[DFT-PBE] monoclinic Ag₅Zn₃ in Pm: density of states within about 0.2 eV of the Fermi level = 0.285 states/eV per atom
[revPBE] cubic PdSi (palladium monosilicide) in P2₁3: density of states within about 0.2 eV of the Fermi level = 0.318 states/eV per atom